NaBeAsO4 (I-4) | hybrid DFT (HSE06) | calculated electronic band gap: 6.5 eV
Hf₃Zr₂Ni₂ (C2/m, no. 12) | DFT (r2SCAN) | calculated electronic band gap: 0.0 eV
AgCd₂AlTe₄ (I-42m, no. 121) | hybrid DFT (HSE06) | calculated electronic band gap: 1.8 eV
Cs₂B₆H₆ (Fm-3m, no. 225) | hybrid DFT (HSE06) | calculated electronic band gap: 5.2 eV
Ba2ZnSi2O7 (C2/c) | hybrid DFT (HSE06) | calculated electronic band gap: 5.9 eV
Cs₃SiF₇ (P4/mbm, no. 127) | DFT (r2SCAN) | calculated electronic band gap: 6.8 eV
K₅SnAs₃ (P2₁/c, no. 14) | hybrid DFT (HSE06) | calculated electronic band gap: 1.3 eV
K₆Li₂MnW₆O₂₄·12H₂O (R-3m, no. 166) | r2SCAN+U+rVV10 | calculated electronic band gap: 3.1 eV
Lu₃C₂Bi (P6₃/mmc, no. 194) | DFT (r2SCAN) | calculated electronic band gap: 0.0 eV
CuCd₂AlTe₄ (I-42m, no. 121) | hybrid DFT (HSE06) | calculated electronic band gap: 1.8 eV
P₄ON₆ (Pnnm, no. 58) | hybrid DFT (HSE06) | calculated electronic band gap: 6.0 eV
KInO₂ (R-3m, no. 166) | hybrid DFT (HSE06) | calculated electronic band gap: 3.8 eV
Sr2SiO4 (P-3m1) | hybrid DFT (HSE06) | calculated electronic band gap: 3.9 eV
BaLa₂Se₄ (I-42d, no. 122) | hybrid DFT (HSE06) | calculated electronic band gap: 2.6 eV
dicalcium aluminate (Ca₂Al₂O₅) (Ima2, no. 46) | hybrid DFT (HSE06) | calculated electronic band gap: 5.3 eV
Ag₂GaAlO₄ (P-3m1, no. 164) | hybrid DFT (HSE06) | calculated electronic band gap: 2.4 eV